First-principles data

yttrium zirconium nitride (YZr2N3) (space group P-3m1, No. 164) by r2SCAN -> net magnetic moment μ 0.00 μ_B/atom
CaYSbS (space group R3m, No. 160) by rev-vdW-DF2 -> net magnetic moment μ 0.00 μ_B/atom
intermetallic Fe2VAl (space group F-43m, No. 216) by r2SCAN -> net magnetic moment μ 0.80 μ_B/atom
half-Heusler LiCdAs by r2SCAN -> net magnetic moment μ 0.00 μ_B/atom